First-principles data

cleavage by aqueous OH⁻ of the Si–N bond in the hydrogen-rich nitride or polysilazane cluster model SiH(NH2)2-NHSiH3, 3 further explicit waters, etchant at 1 mol/L, an alternative to the lowest path found, associative path by PBE0-D3(BJ)/SMD//B3LYP-D4 (remark: this method missed its lab check; ωB97M-V's Si-N barriers are far below those from measured etch rates) => Gibbs energy of activation at 25 °C taken as the largest increase from the reactants or any preceding minimum 56.3 kJ mol⁻¹
a-In–Ga–Zn–O with cation ratio In:Ga:Zn = 4:1:1, O atom (bonded to 3 In and 1 Ga; 2.41 Å from the defect) at an O vacancy (charge 0; the missing O was bonded to 2 In and 1 Ga; nearest metals In at 1.6 Å, In at 1.8 Å, Ga at 2.8 Å, In at 3.2 Å and In at 3.9 Å) by HSE06 on r²SCAN geometries (remark: such values missed their lab check; a learned potential made the glass; includes a lasting rearrangement of the glass) => ¹⁷O quadrupolar coupling constant C_Q 3.61 MHz
aqueous cleavage of the Si-O bond of SiF2-O in the ring SiF2O(SiH2O) (a cluster model of strained SiO2) by F⁻, 3 further explicit waters, etchant at 1 mol/L, associative path by DLPNO-CCSD(T)/CBS//B3LYP-D4 plus ωB97M-V/SMD solvation (remark: this method missed its lab check) => relative Gibbs energy of the pre-reactive complex (25 °C, separated reactants as zero) 41.2 kJ mol⁻¹, ΔG(INT) vs. separated reactants (adduct, 25 °C) -72.1 kJ mol⁻¹, ΔG‡(TS2) with respect to the separated reactants for Si–O bond scission at 25 °C -55.5 kJ mol⁻¹, Gibbs energy ΔG of the post-reactive complex relative to the reactants at infinite separation (25 °C) -136.1 kJ mol⁻¹
the gas-phase dissociative electron attachment e⁻ + RuBr4 → RuBr3 + Br⁻ by ωB97M-V//ωB97X-D3(BJ) (remark: not checked against measurements) => thermochemical threshold at 0 K -1.35 eV
the reaction CH2C(O)CHC(CH2)O* → CH2C(O)CHC(CH)O* + H* on Pt(111) by optB88-vdW//rev-vdW-DF2 (remark: the same calculation in rev-vdW-DF2 missed its lab check) => activation energy from the adsorbed reactant 0.93 eV
gas-phase reaction Mg(EtCp)2 + NH3 → Mg(EtCp)(NH2) + EtCpH by transition-state theory on ωB97M(2)//PBE0-D3(BJ) (remark: not checked against measurements; the saddle lies below the separated products; the barrier from the reactants' complex may be much higher) => log10(k′/s⁻¹), with k′ the pseudo-first-order rate constant at 100 Pa co-reactant and 200 °C -5.5, log10(k′/s⁻¹), with k′ the pseudo-first-order rate constant at 100 Pa co-reactant and 300 °C -4.0, log10(k′/s⁻¹), with k′ the pseudo-first-order rate constant at 100 Pa co-reactant and 400 °C -3.0
Al on W's site in amorphous Ru46W28N26, mean over sites by PBEsol on r²SCAN geometries (remark: not checked against measurements; a learned potential made the glass; only 2 sites gave a value) => substitutional defect formation energy (bulk Al and bulk W reservoirs) -0.29 eV
the reaction Al(C2H5)(acac)* → Al(C2H5)* + acac* on Al-terminated RuAl(100), acac: acetylacetonate by harmonic transition-state theory on RPBE//rev-vdW-DF2 (remark: only an estimate, as no saddle converged) => log10 of the forward rate constant in s⁻¹ at 200 °C -3.2, log10 of the forward rate constant in s⁻¹ at 300 °C -0.1, log10 of the forward rate constant in s⁻¹ at 400 °C 2.1, log₁₀(k_−1/s⁻¹), reverse step, per site with θ = 1 for each reacting adsorbate, T = 300 °C 13.1
a-InGaZnO4 (low density, 5.53 g/cc), Zn atom (neighbours O at 1.92, 2.08, 2.11, 2.12 and 2.17 Å; nearest metal Ga at 2.90 Å; 2.27 Å from the defect) at interstitial H (charge +1; as a hydroxyl; nearest metals Zn at 2.3 Å, Zn at 2.4 Å, In at 2.5 Å, Ga at 2.7 Å and Ga at 3.4 Å) by r2SCAN (remark: not checked against measurements; a learned potential made the glass; without the cell's charged background, about 0.2 eV higher per unit of positive charge; with the core hole its sign may differ) => initial-state chemical shift of the Zn 1s binding energy from its mean in the defect-free film 0.07 eV, Zn 1s BE shift (initial state only, same atom, defective minus pristine) 0.43 eV
wurtzite GaN [P63mc], Li on Ga's site, net spin 1 μB at charge -1 and 0 μB at charge -2 by HISS (remark: such values missed their lab check) => PL FWHM (0 K, electron capture, initial charge -1) 0.49 eV, emission FWHM at 0 K for hole capture in charge state -2 0.45 eV
homogeneous gas reaction in which RhCl(PF3)2 oxidatively adds Si2H6 to afford Rh(SiH3)2Cl(PF3)2 by PBE0-D3(BJ)//ωB97X-D3(BJ) (remark: the same calculation in ωB97M-V missed its lab check on transition metals' reaction enthalpies; the bond is only partly broken in the product) => enthalpy change from reactants to products at 298 K -131.2 kJ mol⁻¹
removal of one chlorine atom from an isolated TiH2Cl molecule to leave TiH2 by PBE0-D3(BJ)//ωB97X-D3(BJ) (remark: not checked against measurements) => ΔE_diss(0 K) 4.65 eV
otherwise H-covered Si(001)-2×1, strained by −3.0% in its plane, reaction Cl* + H* → HCl(g) (recombinative desorption) at neighbouring atoms of two dimers in one row (Si-Cl and Si-H), 2.22 nm² cell by HSE06-D3(BJ)//r²SCAN+rVV10 (remark: r2SCAN+rVV10 missed its lab check on barriers; a state with two lone dangling bonds may have a lower, spin-polarized form; the saddle may be that of another motion) => barrier height 3.02 eV, activation energy of the reverse reaction starting from the adsorbed products 0.01 eV, overall barrier height, largest energy difference between any state and a later, higher one, counting desorption 3.20 eV
monoclinic HfZrO4 (HZO) [Pc, #7], Cu substitutional on Hf (Cu_{Hf}), net spin 3 μB at charge +2 and 4 μB at charge +1, in a metastable form at charge +1 by HSE06 (remark: the same atoms are lower as another defect; one charge is never the lowest (negative U)) => (2+/+) charge transition level above the VBM 0.94 eV, (2+/+) charge transition level below the CBM 4.68 eV
substitutional C at the Si site 2.6 Å below the Si/Ti-terminated Ti5Si3(0001) surface by r²SCAN+rVV10 on rescaled rev-vdW-DF2 geometries (remark: the same calculation in rev-vdW-DF2 missed its lab check on pure metals; the slab may have a lower magnetic state) => formation energy of substitutional C at the Si site with respect to CH4(g) − 2 H2(g) and Si(s) 3.12 eV, segregation energy relative to the equivalent site 5.1 Å below the surface (negative if this site is favored) -0.07 eV
amorphous indium gallium oxide with an atomic In:Ga ratio of 2:1, In atom (neighbours O at 2.09, 2.10, 2.16 and 2.16 Å; H at 1.91 Å; nearest metal In at 3.19 Å; 1.91 Å from the defect) at interstitial H (charge -1; as H on metal; nearest metals In at 1.9 Å, In at 1.9 Å, Ga at 2.5 Å, Ga at 2.6 Å and In at 3.2 Å) by r2SCAN (remark: such values missed their lab check, which had only other elements; a learned potential made the glass; usually not the lowest form at this charge; includes a lasting rearrangement of the glass) => ¹¹⁵In nuclear quadrupole coupling constant (C_Q) 263 MHz, EFG tensor asymmetry 0.54
amorphous Ta2N with one added Au atom, relaxed from the largest voids, mean over sites by RPBE on r²SCAN geometries (remark: not checked against measurements; a learned potential made the glass; the glass settled further at some sites) => solution energy relative to bulk Au 0.26 eV
single Nb-for-Ti substitution 4.7 Å under the terminating Si plane of C54 TiSi2(111), axes a < b < c by RPBE on rescaled rev-vdW-DF2 geometries (remark: the same calculation in rev-vdW-DF2 missed its lab check on pure metals; the clean surface is partly reconstructed; run without spin, though it may be magnetic) => energy to replace one titanium atom with niobium using the elemental solids as reservoirs 0.00 eV
the reaction Ir(MeCp)(chd)* + O* → Ir(cyclo[C(CH2)CHCHCHCH])(chd)* + OH* on Ir(111) precovered with 5.0 O per nm², 1.61 nm² cell, chd: 1,3-cyclohexadiene by r²SCAN+rVV10//rev-vdW-DF2 (remark: the same calculation in rev-vdW-DF2 missed its lab check on clean surfaces' barriers) => E_act vs. separately adsorbed reactants 1.23 eV
the reaction CCN* → CN* + C* on Si-terminated TaSi2(10-12) by r²SCAN+rVV10//rev-vdW-DF2 (remark: not checked against measurements; the surface itself rearranges) => reaction energy relative to isolated adsorbed species, without coadsorbate interactions 0.78 eV
dehydrated amorphous SiO2 surface exposing strained silicon atoms and bearing 1.4 free OH groups per square nanometer, surface O atom (bonded to H and Si; donating an H bond to O; 0.8 Å below the adsorbate-free surface's top heavy atom) beside reacted HCOOH (split into CHO2 (on Si) and H (on O)), coverage 0.69 per nm² by HSE06 ΔSCF on r²SCAN+rVV10 geometries (remark: its lab check passed, but had no case like this; one small patch, and a learned potential made the glass; the surface is metastable, as it has a lower form; other products may be lower) => O 1s core-level binding energy (CLBE, from the surface's pre-adsorption vacuum level, aligned to one measured peak) 538.05 eV, oxygen 1s core-electron binding energy shift (ΔCEBE) from the same level in the substrate -0.11 eV
clean rhodium (111) surface, reaction NMe2* + H* → HNMe2 (ligand's removal by adsorbed hydrogen; following HNMe2 → NMe2* + H*), 0.99 nm² cell by r²SCAN+rVV10 (remark: r2SCAN+rVV10's magnetism here may be an artefact) => TS distance between the H and N atoms that become bonded 1.64 Å, length of the shortest of 3 scissile H–Rh bonds in the TS geometry 1.89 Å, TS bond length r(H–Rh), longest of 3 bonds broken in the reaction 2.12 Å, TS bond length of the shorter of the two N–Rh bonds that are cleaved 2.01 Å, R(N-Rh) in the transition-state geometry, longer of the two bonds broken 3.66 Å, lower bound on ν‡ (imaginary mode, absolute value) 1029 cm⁻¹
amorphous HfO2 with 6.7 × 10¹⁴ F atoms/cm², reaction F* + BuSH → SBu* + HF (BuSH = butanethiol), 1.19 nm² cell, gas at 10 Pa by transition-state theory on HSE06-D3(BJ)//r²SCAN+rVV10 (remark: not checked against measurements; one patch of a glass that a learned potential made; other bonds change too; the slab has a lower form) => Arrhenius-form activation energy for release of the gaseous product from the surface at 250 °C 1.01 eV, log10 k_des (k_des in s⁻¹) for the gaseous product at 250 °C 6.4
removal of one chlorine atom from an isolated GaCl(OH) molecule to leave Ga(OH) by PBE0-D3(BJ)//ωB97X-D3(BJ) (remark: not checked against measurements) => ΔE_diss(0 K) 2.23 eV